rev-vdW-DF2 predicts that H2 on EtCp-precovered Rh(211) (2.2 EtCp/nm²) (surface cell area 1.78 nm²) (remark: it may split as it lands; the search may have missed a lower arrangement of the layer) has an adsorbate net charge from Bader charge analysis of -0.02 e, a Δφ on adsorption of 0.00 eV and a highest adsorbate normal-mode frequency (harmonic approximation) of 4190 1/cm.